First-principles data

## orthorhombic HfSnGeSiO8 (#44)
PBEsol results
remark: doubtful: the cell and its end members may not have kept one structure
energy of mixing ΔE_mix (reference states: Sn2GeSiO8 and Hf2GeSiO8, both in space group Imm2): 5.538 meV atom⁻¹